Simulation summary

At the r2SCAN+rVV10 level, a full inhibitor layer of aniline (bound by aniline + OH* → C6H6N* + H2O) on hydroxylated monoclinic HfO2(-111), with 2.3 terminal OH and 2.3 bridging OH per nm² (1.31 nm² cell, 4.6 molecules per nm²) (remark: the full layer is unfavourable at 200 °C and 100 Pa) shows a mean length of the N-Hf bonds to the surface of 2.23 Å, a mean Bader charge of a molecule's largest adsorbed fragment of -0.63 e and a change in the cell's dipole moment from the uninhibited surface (positive if its positive end points outward) of 0.25 e Å.